First-principles data

Q: What does r²SCAN give for the 119Sn Mössbauer spectrum of CaNi2Sn in P63/mmc?
A: The tin isomer shift referenced to SnO$_{2}$ or CaSnO$_{3}$ is 1.54 mm/s, the quadrupolar splitting for Sn is -1.93 mm/s, the electric field gradient V$_{zz}$ at Sn is 23.3 ×10²¹ V/m² and the tin electric field gradient (EFG) asymmetry parameter is 0.00.

Task: estimate the r2SCAN+rVV10 result for C$_{4}$H$_{8}$N$_{2}$O$_{5}$ in P2$_{1}$/c.
Answer: ΔH$_{f}$ -0.7 eV/atom

Q: What does r²SCAN give for Y4SiAs2S in P2/m?
A: The average Bader volume of Y is 15.7 Å³, the average Bader volume of Si is 33.8 Å³, the average Bader volume of As is 33.2 Å³ and the average Bader volume of S is 29.4 Å³.

Q: What does r2SCAN+rVV10 give for C7H10N6O8 in C2/c?
A: The m$_{e}$*[010] is 3.3 m₀ and the conduction-band effective mass along c is 3.8 m₀.